Calculated properties

GaZn₂Au₂Sc [P3̄m1] by DFT-r2SCAN -> mean Bader atomic volume of scandium 10.9 Å^3, mean Bader atomic volume of gold 23.6 Å^3, mean Bader atomic volume of zinc 13.4 Å^3, mean Bader atomic volume of gallium 16.6 Å^3
Mn₆Mo₆P₇ [P6̄] by DFT-r2SCAN -> mean Bader atomic volume of molybdenum 14.0 Å^3, mean Bader atomic volume of manganese 10.8 Å^3, mean Bader atomic volume of phosphorus 16.0 Å^3
VZnMg₆O₈ [P4/mmm] by r2SCAN+U -> mean Bader atomic volume of magnesium 4.5 Å^3, mean Bader atomic volume of zinc 8.4 Å^3, mean Bader atomic volume of vanadium 9.2 Å^3, mean Bader atomic volume of oxygen 13.4 Å^3
KCr(SO4)2 [P-3] by r2SCAN+U -> mean Bader atomic volume of potassium 20.3 Å^3, mean Bader atomic volume of chromium 7.6 Å^3, mean Bader atomic volume of sulfur 3.5 Å^3, mean Bader atomic volume of oxygen 15.1 Å^3
SbS24I3 [R3m] by r2SCAN+rVV10 -> mean Bader atomic volume of antimony 26.6 Å^3, mean Bader atomic volume of sulfur 25.3 Å^3, mean Bader atomic volume of iodine 45.1 Å^3
Ga₃Pt₄Ba₂Ge [P4̄m2] by DFT-r2SCAN -> mean Bader atomic volume of barium 23.7 Å^3, mean Bader atomic volume of platinum 25.1 Å^3, mean Bader atomic volume of gallium 14.9 Å^3, mean Bader atomic volume of germanium 17.1 Å^3
Pb2(CO3)F2 [Pbcn] by DFT-r2SCAN -> mean Bader atomic volume of lead 20.6 Å^3, mean Bader atomic volume of carbon 3.1 Å^3, mean Bader atomic volume of oxygen 14.3 Å^3, mean Bader atomic volume of fluorine 13.8 Å^3
Ca2RhIrSi2 [Ibam] by DFT-r2SCAN -> mean Bader atomic volume of calcium 15.0 Å^3, mean Bader atomic volume of rhodium 19.3 Å^3, mean Bader atomic volume of iridium 22.8 Å^3, mean Bader atomic volume of silicon 22.7 Å^3